With r2SCAN+SOC, we obtain for holes in Ca3 O6 Se1 (R-3) a Seebeck coefficient α for a doping density of 1e+18/cm³ at 900 K of 857 uV/K, a Seebeck coefficient α for a doping density of 1e+19/cm³ at 900 K of 659 uV/K, a Seebeck coefficient α for a doping density of 1e+20/cm³ at 900 K of 460 uV/K and a Seebeck coefficient α for a doping density of 1e+21/cm³ at 900 K of 263 uV/K. Calculations on Ba1 Bi1 I1 O2 (Cmcm) (T/K = 600) with DFT (r2SCAN) yield a lattice component of thermal conductivity (κl) of 1.4 W/(m·K), a phonon thermal conductivity of the isotopically pure crystal of 1.4 W/(m·K), a lattice thermal conductivity including grain-boundary scattering (100 nm grains) of 1.2 W/(m·K), a lattice heat diffusivity of 0.89 mm²/s, an isochoric heat capacity per unit volume of 1.57 MJ/(m³ K) and a heat-capacity-weighted anharmonic linewidth-to-frequency ratio in percent of 5.3. Calculations on electrons in Ba2Lu2O5 (Ima2) with HSE06+SOC yield a Seebeck coefficient α for a doping density of 1e+18/cm³ at room temperature of -408 uV/K, a Seebeck coefficient α for a doping density of 1e+19/cm³ at room temperature of -217 uV/K and a Seebeck coefficient α for a doping density of 1e+20/cm³ at room temperature of -72 uV/K. Calculations on electron carriers in Se4 Te1 Zn5 (I-4m2) with HSE06+SOC yield a peak τ-scaled power factor σS²/τ at room temperature of 1.5 ×10¹⁰ W/(m K² s), a peak τ-scaled power factor σS²/τ at 600 K of 3.9 ×10¹⁰ W/(m K² s) and a peak τ-scaled power factor σS²/τ at 900 K of 7.1 ×10¹⁰ W/(m K² s).